Calculated properties

1. HfSiO4 (hafnium orthosilicate) (I4_1/amd, No. 141), aluminum on the silicon site neighboring an oxygen vacancy, charge 0, Cs symmetry, local vibrational mode: the highest of 2, in a phonon gap: PBEsol at r2SCAN's lattice (remark: its lab check passed, but had no case like this) harmonic frequency ω 818 cm^-1
2. hydroxylated (-111)-oriented monoclinic HfO2 surface with 2.3 × 10¹⁴ terminal and 2.3 × 10¹⁴ bridging OH per cm², band of the antisymmetric C-H stretch of CH2 bonded to two C (one mode per cell) at the reacting site after the step O-H* + Ru(EtCp)(dmpd) → O-Ru(EtCp)* + Hdmpd (dmpd = 2,4-dimethylpentadienyl), 1.3 nm² cell: r2SCAN+rVV10 (remark: such values missed their lab check in r2SCAN+rVV10; the product may have lower forms) harmonic frequency ω 3040 cm^-1, anharmonic wavenumber estimated from a Morse potential 2909 cm^-1, harmonic freq. (deuterated, H → D) 2249 cm^-1
3. GaN (gallium(III) nitride), boron on the gallium site neighboring a nitrogen vacancy, charge +3, Cs symmetry, local vibrational mode: the highest of 9: RPBE at r2SCAN's lattice harmonic frequency ω 975 cm^-1
4. α-cristobalite SiO2(101) with a single-silanol density of 4.9 nm⁻², band of the Si-O stretch of OH bonded to Si (mixed with the bend of OH bonded to Si; motion of the slab's own bonds; 5 modes per cell) at the reacting site before the step Hf-O-H* + AlMe3 → Hf-O-AlMe2* + CH4 (earlier: HfCl4 binds at O-H and loses Cl as HCl, then H2O replaces the grafted group's Cl with OH, releasing HCl (three times)), 1.6 nm² cell: r2SCAN+rVV10 (remark: such values missed their lab check in r2SCAN+rVV10) intensity-weighted average harmonic wavenumber 930 cm^-1, harmonic freq. (deuterated, H → D) 917 cm^-1
5. InP (indium(III) phosphide), beryllium on the indium site neighboring antisite phosphorus on the indium sublattice, charge -1, Cs symmetry, local vibrational mode: the 3rd highest of 13 found about its light atoms: RPBE at r2SCAN's lattice (remark: further local modes may be missing; the cell may be too small) harmonic vibrational frequency (64-site supercell, single k-point) 471 cm^-1
6. bare Ru(0001), band of the symmetric C-H stretch of CH3 bonded to C (one mode per cell) at the reacting site before the step Et* → CH2=CH2* + H* (earlier: Et is adsorbed alone), 1.0 nm² cell: rev-vdW-DF2 (remark: such values missed their lab check in r2SCAN+rVV10) harmonic frequency ω 2914 cm^-1
7. β-Si3N4(0001) surface terminated with 6.0 NH2 and 6.0 NH per nm², band of the N-H stretch of hydrogen-bonded NH2 bonded to Hf and Si (one mode per cell) at the reacting site after the step N-HfCl2(NH2)* + NH3 → N-HfCl(NH2)2* + HCl (earlier: HfCl4 binds at N-H and loses Cl as HCl, then NH3 replaces the grafted group's Cl with NH2, releasing HCl), 1.5 nm² cell: PBEsol (remark: such values missed their lab check in r2SCAN+rVV10; the product may have lower forms) harmonic frequency ω 2963 cm^-1
8. otherwise hydrogen-terminated Si(110) surface, band of the umbrella of GeH3 bonded to Ge (2 modes per cell) at the reacting site after the step Ge2H6(g) → GeH3* + GeH3* (at two bonded surface atoms (bare Ge and bare Ge)), 1.3 nm² cell: r2SCAN+rVV10 (remark: the product may have lower forms) intensity-weighted average harmonic wavenumber 772 cm^-1, harmonic freq. (deuterated, H → D) 554 cm^-1